Hg2SSe [Pmc21] was studied in r²SCAN, where its density equals 7.656 g/cm³, its mean distance to the nearest neighbour equals 2.595 Å, its lattice constant a equals 4.277 Å, its lattice constant b equals 7.417 Å, its lattice constant c equals 7.004 Å and its mean distance from the Hg site to its 4 nearest neighbours equals 2.624 Å.

monoclinic In2PSb [No. 8] was studied in r²SCAN, where its density equals 5.268 g/cm³, its mean distance to the nearest neighbour equals 2.630 Å, its lattice constant a equals 14.57 Å, its lattice constant b equals 4.403 Å, its lattice constant c equals 7.636 Å and its β of the conventional cell equals 100.1 °.